Simulation summary

| Compound | Space group | System | Theory | Remark | net spin moment [μB per atom] |
|---|---|---|---|---|---|
| S4Te2VZr2 | Cm | - | rVV10 | - | 0.14 |
| CoCu4Pt2 | Immm | - | r2SCAN | - | 0.30 |
| FePd4Pt4 (110) | I4/mmm | film 17.4 angstroms in thickness | optPBE-vdW | - | 0.58 |
| perovskite gadolinium nickelate (100) | Pnma | film 5.5 angstroms in thickness | PBEsol | - | 1.60 |
| hcp Co | P63/mmc | (0001) surface, 9.9 Å film | PBEsol | - | 1.59 |
| SSiU (100) | P4/nmm | film 5.6 angstroms in thickness | r2SCAN | - | 0.75 |
| CuNi2 (001) | I4_1/amd | film 15.7 angstroms in thickness | PBEsol | - | 0.33 |
| FeNi5 (101) | P4/mmm | film 11.9 angstroms in thickness | HSEsol | doubtful: the cells may be in different spin or electronic states, so their differences needn't come from the stated change | 1.21 |
| FeKMo2O8 | P-3m1 | - | PBEsol | - | 0.42 |
| Al3Fe2 | I4/mmm | - | PBEsol | - | 0.04 |
| AlCoU (10-10) | P-62m | film 5.6 angstroms in thickness | PBEsol+SOC | - | 0.51 |
| Co2GaIr (110) | F-43m | film 4.1 angstroms in thickness | r2SCAN+rVV10 | - | 1.09 |